When CuNb₅ (space group P4/mmm) is calculated with MACE-MPA-0 (machine-learned potential) (remark: without LO-TO splitting), the highest zone-center phonon frequency is 208 cm⁻¹. When Hf₃S₂Se₃Te (space group P1) is calculated with r2SCAN+rVV10, the lowest optical phonon at the zone centre (negative if imaginary) is 57.29 cm⁻¹. When C₂Cr₂Nb (space group R3̄m) is calculated with HSE06, the formation energy is 0.27 eV per atom. When AsLa₂Te (space group C2/m) is calculated with LDA, the volume is 30.2 Å³ per atom.